DFT results

Formula	Symmetry	Case	Theory	Remark	Result
InGa2N2As	P3m1	-	PBEsol	-	bulk elastic modulus 109 GPa
WTi2VC4	-	(11-20) film, about 8 Å thick, with Ta for the outermost Ti	HSE06	-	calculated bandgap energy 0.00 eV
RbKSb2S4	C2	(100) surface, 7.6 Å film	HISS	-	E_vac − E_CBM 1.97 eV
CdZn2S3	Cm	neutral Cd vacancy (site 1 of 2), 36-atom cell, from the pure elements	r2SCAN	-	formation energy 4.17 eV
LaSeCl	Pnma	-	r2SCAN+SOC	doubtful: it includes the strain energy of another functional's geometry	E_f -2.56 eV/atom
TiNiGa	P-62m	(10-10) surface, 11.6 Å film	PBEsol	-	DOS within ~0.2 eV of EF 0.881 states/eV per atom
Sr3V2O8	R-3m	Na substituting for Sr (10-fold site), 1 in 6	r2SCAN+D3(BJ)-ATM	-	ΔE_sub 5.68 eV
CuTa2O6	P-1	(100) surface, 7.3 Å film	HSE06	not the ground state	ionization potential 7.41 eV
La2Ni3PtSi2Ge2	I212121	-	LDA	-	DOS within ~0.4 eV of EF 0.601 states/eV per atom
Y2ScNiCu2Al3	Amm2	Pd-for-Cu substitution, 1 in 8	HISS	-	DOS within ~0.4 eV of EF 0.514 states/eV per atom
Rb2CrH5	P4/mmm	Ni-for-Cr substitution, 1 in 4	HSE06	not the ground state	unit-cell parameter a 6.210 angstrom; cell parameter along the c axis 3.707 angstrom; average distance from the impurity site to the 6 nearest atoms 1.643 angstrom; ΔV_atom/V_atom -1.778 %
Bi5SbS4Te5	Cm	sheet, 1 layer	rVV10	-	energy of cleavage 0.38 J/m²
(100)-oriented trirutile-type nickel tantalate surface	-	9.5 Å film	HSE12s	doubtful: the k-points may have missed a band edge, or a crossing of bands	ionization potential 9.32 eV
Y4Ni2InSn4	P-1	neutral In self-interstitial, 33-atom cell, from the pure elements	HSE06	doubtful: it includes the strain energy of another functional's geometry	formation energy 1.81 eV
(110)-oriented TiAg2Al surface	P4/mmm	8.4 Å film	r2SCAN+rVV10	-	workfunction 4.33 eV
Ta2CN	Cmc21	-	mBEEF	-	DOS within ~0.2 eV of EF 0.494 states/eV per atom